Calculated properties

the gas-phase dissociative ionization e⁻ + SnMe2I → SnMeI⁺ + CH3 + 2 e⁻ by CCSD(T)//ωB97X-D3(BJ) (remark: not checked against measurements) => reaction threshold energy from thermochemistry at 0 K 9.66 eV
electron-induced dipolar dissociation of gaseous MoCl2(OH) into MoCl2⁺ and OH⁻ by B2GP-PLYP-D3(BJ)//ωB97X-D3(BJ) (remark: not checked against measurements) => reaction threshold energy from thermochemistry at 0 K 11.14 eV
gas-phase dissociative ionization e⁻ + Al(NEt2)2 → Al(NEt2) + NEt2⁺ (rearranged) + 2 e⁻ by ωB97M-V//ωB97X-D3(BJ) (remark: not checked against measurements) => reaction threshold energy from thermochemistry at 0 K 6.87 eV
gas-phase dissociative electron attachment e⁻ + HfF4(SMe2) → HfF3(SMe2)⁻ (as loosely held pieces) + F by r2SCAN-D4//ωB97X-D3(BJ) (remark: not checked against measurements) => reaction threshold energy from thermochemistry at 0 K 6.40 eV
gas-phase ion-pair formation e⁻ + GeCl2(NEt2) → GeCl2⁻ + NEt2⁺ (rearranged) + e⁻ by PBE0-D3(BJ)//ωB97X-D3(BJ) (remark: not checked against measurements) => reaction threshold energy from thermochemistry at 0 K 4.92 eV
the gas-phase dissociative electron attachment e⁻ + CFCl2Br → CFClBr + Cl⁻ by PBE0-D3(BJ)//ωB97X-D3(BJ) (remark: not checked against measurements) => reaction threshold energy from thermochemistry at 0 K -0.43 eV
electron-induced ion-pair dissociation of gaseous FeBr(CO)2 into CO⁺ and FeBr(CO)⁻ by r2SCAN-D4//ωB97X-D3(BJ) (remark: not checked against measurements; a ground state's spin is unsure) => reaction threshold energy from thermochemistry at 0 K 13.41 eV
gas-phase ion-pair dissociation e⁻ + ZrF3(OH) → ZrF2(OH)⁺ + F⁻ + e⁻ by PBE0-D3(BJ)//ωB97X-D3(BJ) (remark: not checked against measurements) => reaction threshold energy from thermochemistry at 0 K 10.68 eV
gas-phase dissociative electron attachment e⁻ + HfCl3(OPh) → HfCl3 + OPh⁻ by r2SCAN-D4//ωB97X-D3(BJ) (remark: not checked against measurements) => reaction threshold energy from thermochemistry at 0 K 2.29 eV
dissociative electron ionisation of an isolated IrOF3 molecule giving neutral IrOF2, F⁺ and 2 outgoing electrons by CCSD(T)//ωB97X-D3(BJ) (remark: not checked against measurements; some of this molecule's thresholds have a large triples correction) => reaction threshold energy from thermochemistry at 0 K 20.29 eV
Hf⁺ + NCO + 2e⁻ product channel in the electron ionization of gas-phase Hf(NCO) by PBE0-D3(BJ)//ωB97X-D3(BJ) (remark: not checked against measurements; an atom's spin-orbit lowering may be too small) => reaction threshold energy from thermochemistry at 0 K 11.82 eV
gas-phase electron-impact dissociative ionization e + SOI2 → SI2⁺ + O + 2e by B2GP-PLYP-D3(BJ)//ωB97X-D3(BJ) (remark: not checked against measurements) => reaction threshold energy from thermochemistry at 0 K 12.43 eV